crystal & symmetry & functional & density of states within about 0.2 eV of the Fermi level [states/eV per atom] & shear modulus (Hill average) [GPa] & Young's modulus (Hill average) [GPa] & elastic constant C11 [GPa] & elastic constant C12 [GPa] & elastic constant C13 [GPa] \\
\hline
Ta$_{3}$TiC$_{2}$Ge$_{2}$ & #156 & PBEsol & 0.441 & 97.09 & 251.9 & 287.5 & 148.7 & 173.5 \\